Computed values

crystal, symmetry, case, method, remark, result
bare Al(111), -, "ordered monolayer of the phosphonic acid C18H39O3P (R-PO(OH)2 → RPO3* + H2, R = octadecyl), 4.84 molecules per nm², 1 per cell", rev-vdW-DF2, "not checked against measurements; a thicker slab binds a little more weakly; the molecules pull a cation off the surface, and may etch it", "reaction energy per molecule (from the uncoated surface and the gas, negative if favourable) -5.25 eV; reaction energy per area (from the uncoated surface and the gas, negative if favourable) -25.4 eV/nm²"
amorphous phase of ZnSnO3, -, "reaction Zn-O + NH3 → Zn-NH2 + H-O of one molecule with one Zn-O bond, single typical site, bond length 1.91 Å, target Zn coordination: 4 O, leaving O coordination: 2 Zn and 1 Sn, angles to the bond at O: 103°, 117°", r2SCAN on r2SCAN+rVV10 geometries, "barely checked against measurements; a learned potential made the glass; other bonds change too; probably about 0.2 eV too low, to judge by coupled cluster on molecules; the search is unsure in glasses with a metal; next to no barrier is left with zero-point energy", activation barrier (from the molecule's lowest state beside the bond) 0.10 eV
missing O atom near the interface of amorphous La2O3 with amorphous HfO2, -, "site in the amorphous HfO2 film, 0.4 Å off interface 2, bonds to 3 hafnium and 1 lanthanum", r²SCAN, one site in one model; not converged with the cell's size; the same calculation in HSE06 missed its lab check, effective correlation energy U (charge 0) 0.62 eV; effective correlation energy U (charge -1) 0.21 eV
amorphous In-Zn oxide (In:Zn = 1:2), -, "O atom (neighbours Zn at 1.87 Å (which has 3 O), Zn at 1.99 Å (4 O), Zn at 2.00 Å (4 O), Zn at 2.03 Å (4 O); 2.8 Å from the defect) at an O vacancy (charge +2; the missing O was bonded to 1 In and 3 Zn; nearest metals Zn at 1.6 Å, Zn at 2.2 Å, Zn at 2.2 Å, In at 3.2 Å and In at 3.3 Å)", LAK ΔSCF on r2SCAN geometries, "not checked against measurements; a learned potential made the glass; includes a lasting rearrangement of the glass; without the cell's charged background, about 0.2 eV higher per unit of positive charge", core-level O 1s binding-energy shift (relative to its element's mean in the defect-free film) 1.00 eV
"initially clean amorphous HfO2 in which O is replaced by 2 F, 0.8 per square nanometre", -, "recoil ejection of Hf from the surface, outward kick perpendicular to the surface on the Hf atom (5 Hf-O plus 1 Hf-F surface bonds, 1.08 Å below the top atom), 1.19 nm² supercell at 0 K", PBEsol on r2SCAN geometries, not checked against measurements; a learned potential made the glass, frozen-atom removal energy (to take neutral Hf far away with every atom frozen) 24.88 eV
pristine NiSi(010) in the Pnma setting with b as the smallest lattice parameter, -, "Si atom (bonded to 3 H and N, and to 2 Ni of the surface) of intact adsorbed SiH3(NMe2), adsorbed at an areal density of 0.89/nm²", r2SCAN+rVV10, "the thin slab distorts; the surface is metastable, as it has a lower form", shortest bond length Si-H 1.49 Å; longest bond length Si-H 1.71 Å; bond length Si-N 1.87 Å; shortest bond length Si-Ni (to the surface) 2.21 Å; longest bond length Si-Ni (to the surface) 2.27 Å; height above the adsorbate-free surface's top heavy atom 2.0 Å
amorphous indium gallium zinc oxide with an atomic ratio of In:Ga:Zn = 1:3:6, -, "In atom (bonded to 5 O; 3.78 Å from the defect) at interstitial H (charge -1; as a hydroxyl; nearest metals Zn at 2.5 Å, Ga at 2.5 Å, Zn at 2.5 Å, Ga at 2.7 Å and Zn at 3.0 Å)", r²SCAN, "not checked against measurements; a learned potential made the glass; metals trap two of the electrons, and in HSE06 such forms are almost never as stable as charge +1; includes a lasting rearrangement of the glass; without the cell's charged background, about 0.2 eV higher per unit of positive charge; with the core hole its sign may differ", initial-state In 1s binding-energy shift (relative to its element's mean in the defect-free film) 0.39 eV; initial-state In 1s binding-energy shift (relative to the same atom without the defect) 0.47 eV
"amorphous Si2N2O with 1.7 NH2, 3.4 OH and 3.4 NH per nm²", -, "etch step (*N)(*O)2Si(NH2) + HF(g) → (*N)(*O)SiF(NH2) + *OH (HF breaking the Si-O back bond, with a neighbouring group of the surface as the proton's relay), at the Si that starts bonded to O at 1.63, O at 1.64, N at 1.71 and N at 1.72 Å, whose 1.63 Å bond breaks, 1.18 nm² cell", transition-state theory on r2SCAN+rVV10, "this method missed its lab check on barriers; its edge-sharing tetrahedra may be unusually reactive; one patch of a glass that a learned potential made; one site of one small amorphous model; the surface is metastable, as it has a lower form", "log10 of the rate of crossing the barrier in s⁻¹ (from the gas at 1 Torr, per free site, 250 °C) -5.9; log10 of the rate of crossing the barrier in s⁻¹ (from the gas at 1 Torr, per free site, 600 °C) -2.6; log10 of the rate constant of crossing the barrier in s⁻¹ (from the adsorbed state, 25 °C) -17.0; log10 of the rate constant of crossing the barrier in s⁻¹ (from the adsorbed state, 250 °C) -4.1; log10 of the rate constant of crossing the barrier in s⁻¹ (from the adsorbed state, 600 °C) 2.9"
4H-SiC, No. 186, "aluminum–aluminum defect pair (Al(Si)–Al(Si)), kk configuration on Si sites, total magnetic moment 2 μ_B for q = 0 and 1 μ_B for q = -1, metastable configuration for q = -1", HISS, the spin is unsure; from an extrapolated curve; such values missed their lab check, "relaxation energy (charge 0, from the geometry of charge -1) 0.14 eV; Huang Rhys factor (charge 0, from the geometry of charge -1) 1.9"
"shorted FeCAP made of (001)-oriented Pca21 Hf0.5Zr0.5O2 and (111)-oriented, titanium-terminated TiN electrodes", -, "8 cation layers, ordered alloy, rock-salt TiN pseudomorphic to the film, abrupt, single domain, P = 0 for cubic fluorite, 1/6 O vacancy per outermost top-interface cation, P pointing away from the top interface", RPBE on r2SCAN+rVV10 geometries, the same calculation in HSE06 missed its lab check; the film became distorted at an interface, electron barrier (interface that the polarization points away from) 0.79 eV; electron barrier (interface that the polarization points toward) 0.31 eV
wurtzite AlN, P63mc, "Y on Al's site next to interstitial N, charge +2, spin 1/2, about C1 symmetry, nucleus: Al with 5 N at 1.86 to 2.14 Å and 2 Al at 2.61 to 2.62 Å, 1.88 Å from the atom with the most spin", PBEsol on HSE06 geometries, the isotropic part lacks core polarization, isotropic ²⁷Al hyperfine coupling a 8.43 MHz; axial ²⁷Al hyperfine coupling b (A∥ = a + 2b) 3.89 MHz
TS for inward diffusion of O at Si-terminated NbSi2(10-12), -, "1.0 O/nm², most stable surface site ↔ most stable subsurface site within the top 2.15 Å", rev-vdW-DF2, the saddle leads to a state with a displaced host atom, height of O above the clean surface's top atoms -0.59 Å; distance from O to the nearest Si 1.67 Å; distance from O to the nearest Nb 2.03 Å; Bader charge of O -1.39 e
beta-Ga2O3, -, "nitrogen–sulfur defect pair (N(O)–S(O)), charge -1, on the O site with 4 Ga at 1.87 to 2.07 Å and the O site with 3 Ga at 1.84 to 1.94 Å, atom: N with 4 Ga at 1.85 to 1.99 Å, part of the defect", r²SCAN, -, Bader charge of N (ground state) -1.58 e
SiH(CH2)(CH3)2 + HCl abstraction channel of the gas-phase Cl + SiH(CH3)3 reaction, -, -, ωB97X-D3(BJ), -, "activation entropy at 298 K and 1 bar (from separated reactants, doublet path) -108.2 J/(mol K); zero-point contribution to the activation enthalpy (from separated reactants, doublet path) -18.2 kJ/mol"
"short-circuited metal-insulator-metal stack of Ru(0001), tetragonal P42/nmc Hf0.5Zr0.5O2(100) and Ru(0001)", -, "8 cation planes thick, ordered alloy, clamped to the polar phase's lattice, pseudocubic indices, fourfold axis in the plane along the polar phase's long axis, hcp Ru strained to fit the film, abrupt single-domain model", PBEsol with a finer k-mesh on r2SCAN+rVV10 geometries, the same calculation in HSE06 missed its lab check; the electrode is strained by up to 5.9%, electron barrier (mean of both interfaces) 1.59 eV; hole barrier (mean of both interfaces) 2.66 eV
amorphous In-Zn oxide (In:Zn = 1:1), -, "O atom (bonded to 3 In and 1 Zn; to 4 In without the defect; 3.82 Å from the defect) at an O vacancy holding two H (charge +2; as one H on metal and a hydroxyl; the missing O was bonded to 3 In; nearest metals In at 1.9 Å, In at 2.3 Å, In at 2.7 Å, Zn at 3.3 Å and Zn at 3.4 Å)", r²SCAN, such values missed their lab check; a learned potential made the glass; includes a lasting rearrangement of the glass, quadrupole coupling C_Q of ¹⁷O 5.33 MHz; field-gradient asymmetry η 0.50
F-terminated Si0.5Ge0.5(100)-(2×1) with one F per dimer atom, -, "etch step H(g) → H (on the site's neighbour Ge), with the surface's Ge-Ge parted (the first reaction of H• near the Si-Ge back bond of (*Ge)(*GeF)(*Si)SiF), near the site: one Ge that starts bonded to Si at 2.39, Ge at 2.44, Ge at 2.44 and Ge at 2.45 Å, 1.22 nm² cell", HSE06-D3(BJ)//r2SCAN+rVV10, not checked against measurements; one random arrangement of the alloy, reaction energy (from the separated reactants to the product) -0.97 eV
InF3 (01-12), -, "ligand transfer F* + SnCl4 → Cl* + SnFCl3, which hands Cl to a top In atom (originally bonded to 6 F), 1.17 nm² supercell", RPBE//r2SCAN+rVV10, not checked against measurements, "adsorption energy before reaction (negative if bound) 0.33 eV; reaction energy (from the separated reactants to the separated products) 0.09 eV; reaction energy (from the separated reactants to the adsorbed products, before desorption) 0.39 eV; desorption energy of the gaseous product -0.31 eV"
a-GaZnO (Ga:Zn = 1:5), -, "O atom (bonded to 1 Ga and 3 Zn; 2.77 Å from the defect) at an O vacancy holding two H (charge 0; as two H on metals; the missing O was bonded to 1 Ga and 3 Zn; nearest metals Zn at 1.6 Å, Ga at 2.0 Å, Zn at 2.2 Å, Zn at 2.3 Å and Ga at 3.3 Å)", r²SCAN, not checked against measurements; a learned potential made the glass; with the core hole its sign may differ, initial-state O 1s binding-energy shift (relative to its element's mean in the defect-free film) 0.21 eV; initial-state O 1s binding-energy shift (relative to the same atom without the defect) -0.10 eV
solid Os(cod)(C7H7F) (C7H7F has SMILES Cc1ccc(F)cc1), -, "molecular crystal, space group P21/c, 4 formula units per primitive cell, hypothetical packing copied from the Ru analogue, an ordered model of a disordered crystal", r2SCAN+rVV10//rev-vdW-DF2, the same calculation in rev-vdW-DF2 missed its lab check on differences between like compounds; melting and decomposition are ignored, log10 of the vapor pressure in Pa (25 °C) -4.1; log10 of the vapor pressure in Pa (75 °C) -1.2; log10 of the vapor pressure in Pa (125 °C) 1.0; log10 of the vapor pressure in Pa (175 °C) 2.7; sublimation temperature at a vapor pressure of 1 Torr 431 K
an S vacancy with added 2 H near the interface of amorphous HfO2 on monolayer MoS2, -, 1.5 Å into the monolayer MoS2 from interface 1, HSE06+D3(BJ), one site in one model; the passivant doesn't stay bonded at the defect; its depth differs with its charge, net spin moment (charge state +2) 0.00 μB
"C2H2(ad) → 2 CH(ad) on Si-terminated Mo3Si(110), precovered with 17.7 Si per nm²", -, supercell area of 1.35 nm², optB88-vdW//rev-vdW-DF2, "the same calculation in rev-vdW-DF2 missed its lab check on clean surfaces' barriers; the surface itself rearranges; an adsorbed state may be short-lived; the search may have missed a lower arrangement of the layer; the barrier may be too low, as DFT didn't follow the whole path", reverse activation barrier from the separately adsorbed products 1.58 eV
Ti-substituted ZrO2 with the tetragonal P42/nmc structure and an Ti cation fraction of 12.5%, -, "epitaxial constraint: polar phase (111), biaxial strain +2%, orientation of lowest energy for this phase, 1 SQS, Zr28Ti4O64", r2SCAN+rVV10, "the tetragonal cell is distorted, and is tetragonal only on average", mean bond length of Zr 2.131 Å
the gas-phase dissociative ionization e⁻ + PMe2(SiMe3) → PMe(SiMe3) + CH3⁺ + 2 e⁻, -, -, r2SCAN-D4//ωB97X-D3(BJ), not checked against measurements, thermochemical threshold energy at 0 K 12.91 eV